Simulation summary

Calculations on Li on Al's site next to interstitial H in wurtzite AlN in P63mc (charge 0, spin 1/2, about Cs symmetry, nucleus: N with 3 Al at 1.89 to 1.93 Å and 1 Li at 2.10 Å, with the most spin) with HSE yield a smallest-magnitude principal value of the ¹⁴N hyperfine tensor of -15.5 MHz, a ¹⁴N HFC principal value Aii (second largest in magnitude) of -15.7 MHz, an A(¹⁴N) principal value (largest in magnitude) of 90.1 MHz and a core spin-polarisation contribution to the ¹⁴N Fermi contact term of -34.7 MHz.